LiTaO3 (R-3c, #167), pressure: 8 GPa; GGA-PBEsol; ΔV/V_0 -4.385 %